DFT results

Al2BP2As (I-4m2), +2% uniaxial strain along [100], other dimensions held; PBEsol+D3(BJ); longitudinal stress in uniaxial tension (+) or compression (−): 3.424 GPa
LaAgOSe (P4/nmm), uniaxially strained by -1% along [001]; PBEsol+D3; longitudinal stress in uniaxial tension (+) or compression (−): -0.727 GPa
CuAu-ordered copper aluminum diselenide, uniaxially strained by +0.8% along [110]; vdW-DF-cx; longitudinal stress in uniaxial tension (+) or compression (−): 0.297 GPa
NaAg2ScCl6 (R-3), -1% uniaxial strain along [1-100]; HSE06 hybrid DFT; longitudinal stress in uniaxial tension (+) or compression (−): -0.303 GPa
LiVF6 (C2/m), uniaxially strained by +2.4% along [001]; DFT (PBEsol) (remark: doubtful: two programs disagree under PBEsol); longitudinal stress in uniaxial tension (+) or compression (−): 0.575 GPa
NaIrF6 (R-3), uniaxially strained by +3% along [1-100]; r2SCAN meta-GGA; longitudinal stress in uniaxial tension (+) or compression (−): 0.281 GPa
Mg3Cd3Se5Te (P3m1), uniaxially strained by -1.6% along [0001]; DFT-LDA (remark: doubtful: the cell isn't fully relaxed); longitudinal stress in uniaxial tension (+) or compression (−): -0.796 GPa
SnPb3F4Br4 (Cm), +1.6% uniaxial strain along [010], other dimensions held; r2SCAN+rVV10; longitudinal stress in uniaxial tension (+) or compression (−): 1.022 GPa
Cs2Cd2SPo2 (C2/m), +3% axial strain along [001] at fixed cross-section; DFT-LDA; longitudinal stress in uniaxial tension (+) or compression (−): 0.715 GPa
WRu4Al3 (I4/mmm), uniaxially strained by -0.75% along [100]; MACE-MPA-0 (machine-learned potential); longitudinal stress in uniaxial tension (+) or compression (−): -2.798 GPa
NbCr2C2 (R-3m), uniaxially strained by +1.5% along [1-100]; r2SCAN meta-GGA (remark: doubtful: the cell may not be fully relaxed); longitudinal stress in uniaxial tension (+) or compression (−): 5.328 GPa
vanadium disulfide (R3m), uniaxially strained by -3.6% along [1-100]; DFT-LDA (remark: doubtful); longitudinal stress in uniaxial tension (+) or compression (−): -6.988 GPa
D022 NbGa3, uniaxially strained by -0.8% along [001]; r2SCAN meta-GGA; longitudinal stress in uniaxial tension (+) or compression (−): -2.094 GPa
La2CrMoO8 (C2), uniaxially strained by +2% along [001]; DFT (PBEsol) (remark: doubtful); longitudinal stress in uniaxial tension (+) or compression (−): 0.240 GPa
γ-Ge3N4 (Fd-3m), +2% uniaxial strain along [001], other dimensions held; DFT (PBEsol); longitudinal stress in uniaxial tension (+) or compression (−): 7.130 GPa
MnAu2Ga (Fm-3m), uniaxially strained by -1.2% along [110]; DFT (PBEsol) (remark: doubtful: the k-mesh, or the interpolation on it, may be too coarse); longitudinal stress in uniaxial tension (+) or compression (−): 0.256 GPa